First-principles data

[HSE06] Al₂O₃ on the As-terminated In₀.₅Ga₀.₅As(001) surface, As atom (bonded to 1 H at 1.50 Å, 1 As at 2.48 Å, 1 Ga at 2.57 Å and 1 In at 2.66 Å; 1.4 Å into the In0.5Ga0.5As from the interface) in a stack (remark: one small model of the interface; the alloy is an ordered stand-in): ground-state intrinsic atomic orbital charge q_IAO of As = 0.10 e